Mo3Ti (space group Cmmm); PBEsol; density of states within about 0.2 eV of the Fermi level: 0.875 states/eV per atom; mean Fermi velocity: 4.448 10⁵ m/s; shear modulus (Hill average): 96.04 GPa; Young's modulus (Hill average): 253.0 GPa; Poisson's ratio (Hill average): 0.317; longitudinal speed of sound in a polycrystal: 6.288 km/s
Pd2Ta (space group Immm); r²SCAN; density of states within about 0.2 eV of the Fermi level: 0.558 states/eV per atom; mean Fermi velocity: 5.490 10⁵ m/s
Sb2Sn2Sr (space group P-3m1), at the lattice parameters of SrZn2Sb2; PBE; density of states within about 0.2 eV of the Fermi level: 0.398 states/eV per atom
CuAl3 (space group Cmmm); PBEsol; density of states within about 0.2 eV of the Fermi level: 0.350 states/eV per atom; mean Fermi velocity: 10.29 10⁵ m/s; Drude plasma energy (mean over directions): 9.664 eV; resistivity times mean free path, ρλ (mean over directions): 6.723 10⁻¹⁶ Ω m²